Calculated properties

InF3(01-12), ligand transfer F* + HCl → Cl* + HF, which hands Cl to a top In atom (originally bonded to 6 F), 1.17 nm² cell / transition-state theory on HSE06-D3(BJ)//r2SCAN+rVV10 (remark: r2SCAN+rVV10 missed its lab check on barriers) / log10 of the rate of crossing the barrier in s⁻¹ (from the gas at 1 Torr, per free site, 250 °C) 4.8 / log10 of the rate of crossing the barrier in s⁻¹ (from the gas at 1 Torr, per free site, 350 °C) 4.5 / log10 of the rate constant of crossing the barrier in s⁻¹ (from the adsorbed state, 150 °C) 11.8 / log10 of the rate constant of crossing the barrier in s⁻¹ (from the adsorbed state, 250 °C) 11.9 / log10 of the rate constant of crossing the barrier in s⁻¹ (from the adsorbed state, 350 °C) 12.0
2×1-reconstructed Si(001), otherwise H-terminated, reaction Ge2H6(g) → GeH3* + GeH3* (dissociative adsorption; GeH3 goes to the Si atom and GeH3 to the Ge atom) at the two atoms of one dimer (bare Si and bare Ge), 2.36 nm² cell / transition-state theory on rev-vdW-DF2//r2SCAN+rVV10 (remark: r2SCAN+rVV10 missed its lab check on barriers; a lower path may exist) / log10 of the rate of crossing the barrier in s⁻¹ (from the gas at 1 Torr, per free site, 400 °C) 0.1 / log10 of the rate of crossing the barrier in s⁻¹ (from the gas at 1 Torr, per free site, 600 °C) 0.5 / log10 of the rate of crossing the barrier in s⁻¹ (from the gas at 1 Torr, per free site, 800 °C) 0.9 / log10 of the rate of crossing the barrier in s⁻¹ (from the gas at 1 Torr, per free site, 1000 °C) 1.1 / log10 of the rate constant of crossing the barrier in s⁻¹ (from the adsorbed state, 400 °C) 7.8 / log10 of the rate constant of crossing the barrier in s⁻¹ (from the adsorbed state, 600 °C) 8.9